Calculated properties

HSE06 on r2SCAN geometries gives an O atom (bonded to 2 In and 1 Ga; 2.39 Å from the defect) at interstitial H (charge -1; as H on metal; nearest metals Ga at 1.8 Å, In at 2.0 Å, In at 2.7 Å, Ga at 3.2 Å and In at 3.4 Å) in amorphous In-Ga oxide (In:Ga = 1:2) (remark: such values missed their lab check; a learned potential made the glass; usually not the lowest form at this charge) a ¹⁷O QCC (C_Q) of 4.42 MHz. r2SCAN gives an O atom (bonded to 1 In and 3 Zn at 1.96 to 2.16 Å) in amorphous InZnO_x (In/Zn = 1/5) (defect-free, quenched sample 4) (remark: such values missed their lab check; a learned potential made the glass) a ¹⁷O QCC (C_Q) of -3.23 MHz and an EFG asymmetry parameter η of 0.13. HSE06 on r2SCAN geometries gives an O atom (bonded to 3 Ga at 1.81 to 2.09 Å) in amorphous Ga2O3 (defect-free, quenched sample 5) (remark: such values missed their lab check; a learned potential made the glass; the sign means little, as η is near 1) a ¹⁷O QCC (C_Q) of -5.32 MHz. HSE06 on r2SCAN geometries predicts that an O atom (bonded to 3 In; 2.13 Å from the defect) at an O vacancy holding one H (charge -1; as H on metal; the missing O was bonded to 4 In; nearest metals In at 2.0 Å, In at 2.2 Å, In at 2.3 Å, In at 2.6 Å and Zn at 3.5 Å) in amorphous InZnO_x (In/Zn = 2/1) (remark: such values missed their lab check; a learned potential made the glass; it may ionize in a larger cell; metals trap two of the electrons, and in HSE06 such forms are almost never as stable as charge +1) has a ¹⁷O QCC (C_Q) of 4.85 MHz. HSE06 on r2SCAN geometries gives an O atom (bonded to 3 In and 1 Ga; 3.09 Å from the defect) at an O vacancy holding one H (charge +1; as H on metal; the missing O was bonded to 4 In; nearest metals In at 2.0 Å, In at 2.2 Å, In at 2.3 Å, In at 2.6 Å and In at 3.6 Å) in amorphous InGaO_x (In/Ga = 2/1) (remark: such values missed their lab check; a learned potential made the glass) a ¹⁷O QCC (C_Q) of 1.64 MHz. HSE06 on r2SCAN geometries gives an O atom (bonded to 2 Ga and 1 Zn; 2.88 Å from the defect) at an O vacancy holding one H (charge -1; as H on metal; the missing O was bonded to 1 In, 1 Ga and 2 Zn; nearest metals Zn at 1.6 Å, Zn at 1.8 Å, Ga at 2.2 Å, In at 2.3 Å and Zn at 2.6 Å) in amorphous In-Ga-Zn oxide (In:Ga:Zn = 1:3:6) (remark: such values missed their lab check; a learned potential made the glass; it may ionize in a larger cell; metals trap two of the electrons, and in HSE06 such forms are almost never as stable as charge +1) a ¹⁷O QCC (C_Q) of 4.92 MHz. HSE06 on r2SCAN geometries gives an O atom (bonded to 2 In and 2 Zn; 3.72 Å from the defect) at an O vacancy (charge +2; the missing O was bonded to 2 In and 1 Ga; nearest metals Ga at 1.8 Å, In at 2.4 Å, In at 2.6 Å, Zn at 3.2 Å and In at 3.5 Å) in amorphous oxide with a metal composition of In:Ga:Zn = 5:1:6 (remark: such values missed their lab check; a learned potential made the glass) a ¹⁷O QCC (C_Q) of 4.65 MHz. r2SCAN gives an O atom (bonded to 2 In and 2 Zn; 3.31 Å from the defect) at an O vacancy (charge +2; the missing O was bonded to 1 Ga and 3 Zn; nearest metals Zn at 1.7 Å, Zn at 2.4 Å, Ga at 2.4 Å, Zn at 3.0 Å and Ga at 3.3 Å) in amorphous oxide with a metal composition of In:Ga:Zn = 1:1:2 (remark: such values missed their lab check; a learned potential made the glass; includes a lasting rearrangement of the glass; the sign means little, as η is near 1) a ¹⁷O QCC (C_Q) of 1.15 MHz and an EFG asymmetry parameter η of 0.92. HSE06 on r2SCAN geometries gives an O atom (bonded to 2 In, 1 Ga and 1 Zn at 1.80 to 2.26 Å) in amorphous oxide with a metal composition of In:Ga:Zn = 3:1:1 (defect-free, quenched sample 5) (remark: such values missed their lab check; a learned potential made the glass) a ¹⁷O QCC (C_Q) of -2.39 MHz. HSE06 on r2SCAN geometries gives an O atom (bonded to 3 Ga; 2.67 Å from the defect) at an O vacancy holding two H (charge 0; as two H on metals; the missing O was bonded to 3 Ga; nearest metals Ga at 1.9 Å, Ga at 2.0 Å, Ga at 2.1 Å, Ga at 3.7 Å and Ga at 3.9 Å) in amorphous InGaO_x (In/Ga = 1/5) (remark: such values missed their lab check; a learned potential made the glass) a ¹⁷O QCC (C_Q) of 5.79 MHz. r2SCAN predicts that an O atom (bonded to 5 Zn; to 4 Zn without the defect; 3.59 Å from the defect) at an O vacancy holding two H (charge +2; as one H on metal and a hydroxyl; the missing O was bonded to 1 Ga and 3 Zn; nearest metals Ga at 1.7 Å, Zn at 2.1 Å, Zn at 2.3 Å, Zn at 2.9 Å and Ga at 3.4 Å) in amorphous Ga-Zn oxide (Ga:Zn = 1:2) (remark: such values missed their lab check; a learned potential made the glass) has a ¹⁷O QCC (C_Q) of 2.11 MHz and an EFG asymmetry parameter η of 0.57. LAK on r2SCAN geometries predicts that an O atom (bonded to 1 In, 2 Ga and 1 Zn; 2.66 Å from the defect) at an O vacancy holding one H (charge -1; as H on metal; the missing O was bonded to 2 In and 1 Zn; nearest metals In at 1.8 Å, In at 1.9 Å, Zn at 2.2 Å, Ga at 2.8 Å and Ga at 3.0 Å) in amorphous form of InGaZnO4 (remark: such values missed their lab check; a learned potential made the glass; the structure isn't a minimum in HSE06; it may ionize in a larger cell; metals trap two of the electrons, and in HSE06 such forms are almost never as stable as charge +1; the sign means little, as η is near 1) has a ¹⁷O QCC (C_Q) of -3.31 MHz.